Formula  Space group  System  Functional  Remark  Result
TiTa5C6  C2/m  -  r2SCAN, for the best-conducting or the mean polarisation  above a zero of ε1 at 2.38 eV that is too damped to count  ħω_p of the lowest plasmon (most conductive polarisation or polarisation average) 23.97 eV
TaNbO2N2  C2/m  -  r2SCAN  without LO-TO splitting  maximum zone-center phonon frequency (no LO-TO splitting) 953 cm-1
Ti5O2  C2/c  (510) surface  r2SCAN  -  WF 3.9 eV
MgN5Zr4  I4/m, No. 87  -  isotropic Eliashberg theory in r2SCAN  -  r2SCAN-based critical temperature within the isotropic Migdal–Eliashberg formalism 2.7 K
thortveitite-type As2Ca2O7  -  -  PBE0  without LO-TO splitting  maximum zone-center phonon frequency (no LO-TO splitting) 959 cm-1
HfNiP  Pnma, No. 62  -  r2SCAN  -  Ep,mid/Ep,max of the three principal plasma energies 0.84; solar-weighted absorptance of a planar surface 50 %; visible light transmission (VLT) at 200 nm film thickness 0.00 %; plasmonic quality factor −ε1/ε2 at 555 nm 0.00; reflectance at 555 nm 48 %; reflectance contrast between polarisations at 555 nm 12 points
M-GdNbO4  -  -  r2SCAN  -  maximum local magnetic moment 6.88 Bohr magnetons; magnetization 0.00 T; energy change from FM to the most stable non-FM ordering -1 meV per magnetic atom
In3MgSc5(10-10)  P63/mcm, No. 193  -  PBEsol  -  WF 4.1 eV
CaMgO4Si olivine  -  temperature: 300, mass of: Si, mass: 72.6  Boltzmann equation in r2SCAN, with Si's mass set to 72.6  -  wave-like tunneling fraction of the lattice thermal conductivity at 300 K from the Boltzmann transport equation in r2SCAN with the mass of one element altered 6.08 %; Γ_4ph/Γ_total of heat-carrying phonons at 300 K (r2SCAN, BTE, mass of one element changed) 3.8 %; phonon mean free path at 50% cumulative lattice thermal conductivity at 300 K (BTE, r2SCAN, one element's mass changed) 35.5 nm; a-axis lattice thermal conductivity κ_lat at 300 K with mass substitution on one element (r2SCAN, phonon BTE) 4.82 W/(m·K); r2SCAN lattice thermal conductivity κ_lat in the b direction at 300 K from the Boltzmann transport equation with one element's mass altered 6.92 W/(m·K); r²SCAN Boltzmann transport lattice thermal conductivity κ_lat along c at 300 K with an artificial mass for one element 7.05 W/(m·K)
AlFO3Sr2  P4/nmm, No. 129  -  Boltzmann equation in r2SCAN  -  fractional contribution of intermode tunnelling to κph at T = 300 K from the phonon Boltzmann equation in r2SCAN 5.64 %; lattice thermal conductivity anisotropy ratio κ_max/κ_min at 300 K (BTE, r2SCAN) 2.96; κ_lat along the lowest-conductivity axis (T = 300 K, BTE, r²SCAN) 2.89 W/(m·K); r2SCAN average phonon linewidth-to-frequency ratio at 300 K 2.2 %; r2SCAN BTE lattice thermal conductivity at 300 K, averaged over x, y and z 6.66 W/(m·K)
O3SeSr  P21/m, No. 11  -  HSE06 with spin-orbit coupling  -  energy gap Eg from HSE06 with spin-orbit interaction 4.96 eV; topological gap (HSE06) 0.00 eV
Ca3Mo2O7  Cmc21, No. 36  -  Meep, on r2SCAN with the gap of HSE06  -  polarization extinction ratio (PER) of the wire grid at 248 nm 9.0 dB; transmittance of the wire-grid polariser at a wavelength of 248 nm 71 %